Calculated properties

Within rev-vdW-DF2//r2SCAN+rVV10, the reaction W(CO)6 → W(CO)5* + CO* at a full inhibitor layer of butanethiol (bound by BuSH → C4H9S* + ½ H2; 6.1 per nm²) on clean W(110) surface (1.48 nm² cell) (remark: not checked against measurements; other bonds change too; the inhibitors move aside, over an unknown barrier; the top may be a constrained point on the way into the layer) is found to have a transition-state energy (relative to the separated reactants) of 5.65 eV and a shift of the transition-state energy by the inhibitor (inhibited less uninhibited surface, each at its best site) of 10.26 eV.
The reaction [C6H5N]H* + Y(MeCp)3 → [C6H5N]Y(MeCp)2* + MeCpH (Y(MeCp)3 = tris(methylcyclopentadienyl)yttrium) at a full inhibitor layer of aniline (bound by aniline + OH* → C6H6N* + H2O; 4.2 per nm²) on amorphous HfO₂ with 6.7×10¹⁴ OH/cm² (1.19 nm² cell) was studied in ωB97M-V//r2SCAN+rVV10 (remark: not checked against measurements; from a constrained structure, not a true saddle; one patch of a glass that a learned potential made), where its transition-state energy (relative to the separated reactants) equals 2.70 eV and its activation barrier (from the adsorbed state) equals 3.73 eV.
The reaction Ru(tmm)(CO)3 → C7H5O3Ru* + H* (by C-H scission; Ru(tmm)(CO)3 = tricarbonyl(trimethylenemethane)ruthenium) at a full inhibitor layer of benzoic acid (bound by PhCOOH → C7H5O2* + ½ H2; 1.9 per nm²) on clean Ru(0001) surface (1.57 nm² cell) was studied in r2SCAN+rVV10 (remark: not checked against measurements; the inhibitors move aside, over an unknown barrier), where its transition-state energy (relative to the separated reactants) equals 1.25 eV, its shift of the transition-state energy by the inhibitor (inhibited less uninhibited surface, each at its best site) equals 4.89 eV and its reaction energy (from the separated reactants to the adsorbed products) equals 0.88 eV.
The reaction [CH3O3S]* + MoO2Cl2 → Cl* + [CH3O3S]MoO2Cl* at a full inhibitor layer of methanesulfonic acid (bound by MeSO3H → CH3SO3* + ½ H2; 5.6 per nm²) on clean TiN(100) (1.78 nm² cell) was studied in optB88-vdW//r2SCAN+rVV10 (remark: not checked against measurements; from a constrained structure, not a true saddle), where its transition-state energy (relative to the separated reactants) equals 4.11 eV.
Within rev-vdW-DF2//r2SCAN+rVV10, the reaction InMe3 → InMe2* + Me* (InMe3 = trimethylindium) at a full inhibitor layer of butanethiol (bound by BuSH → C4H9S* + ½ H2; 5.9 per nm²) on clean Mo(110) surface (1.54 nm² cell) (remark: not checked against measurements; from a constrained structure, not a true saddle; the inhibitors move aside, over an unknown barrier; the top may be a constrained point on the way into the layer) is found to have a transition-state energy (relative to the separated reactants) of 2.21 eV.
The reaction O-H* + Si(NCO)4 → O-Si(NCO)3* + HNCO at a full inhibitor layer of (dimethylamino)trimethylsilane (bound by SiMe3(NMe2) + H* → SiC3H9* + C2H7N; 2.8 per nm²) on amorphous SiO2 with 4.1 OH per nm² (1.45 nm² cell) was studied in optB88-vdW//r2SCAN+rVV10 (remark: not checked against measurements; one patch of a glass that a learned potential made; the slab has a lower form), where its transition-state energy (relative to the separated reactants) equals 1.74 eV, its activation barrier (from the adsorbed state) equals 2.71 eV, its shift of the transition-state energy by the inhibitor (inhibited less uninhibited surface, each at its best site) equals 1.55 eV, its reaction energy (from the separated reactants to the adsorbed products) equals -0.25 eV and its reaction energy (from the separated reactants to the separated products) equals 0.21 eV.
The reaction [C6H6N]* + Hf(MeCp)2Me2 → Me* + [C6H6N]Hf(MeCp)2Me (Hf(MeCp)2Me2 = dimethylbis(methylcyclopentadienyl)hafnium) at a full inhibitor layer of aniline (bound by aniline → C6H6N* + ½ H2; 5.4 per nm²), less one molecule per cell, on clean Cu(111) surface (1.48 nm² cell) was studied in optB88-vdW//r2SCAN+rVV10 (remark: not checked against measurements; a higher saddle may lie on the way; a lower path may exist; a surface atom is drawn up, over an unknown barrier; an inhibitor lifts off the surface, over an unknown barrier; an unconfirmed saddle), where its transition-state energy (relative to the separated reactants) equals 1.24 eV and its activation barrier (from the adsorbed state) equals 2.12 eV.
Within optB88-vdW//r2SCAN+rVV10, the reaction O-H* + HfCp(NMe2)3 → O-Hf(NMe2)3* + CpH (HfCp(NMe2)3 = (cyclopentadienyl)tris(dimethylamido)hafnium) on hydroxylated (0001) surface of hexagonal La₂O₃ with 10.0 OH groups per nm² (1.20 nm² cell) (remark: r2SCAN+rVV10 missed its lab check on barriers; a lower path may exist; other bonds change too; the slab has a lower form; the surface has many forms, and lower ones may exist) is found to have a transition-state energy (relative to the separated reactants) of -0.71 eV.